DFT results

Within DFT-HSE06, CuBa2TeO6 in I4/mmm, tetragonal is found to have a computed direct gap E_g^dir of 3.09 eV.
Rb2Pt3Te4 in Fmmm was studied in DFT-HSE06, where its computed direct gap E_g^dir equals 1.62 eV.
Within r²SCANh, Mn2MgSr2P2O2 in I4/mmm, tetragonal is found to have a computed direct gap E_g^dir of 1.75 eV and a ρ of 4.38 g cm⁻³.
Be2CaSb2 in P-3m1, trigonal was studied in DFT-HSE06, where its computed direct gap E_g^dir equals 1.62 eV.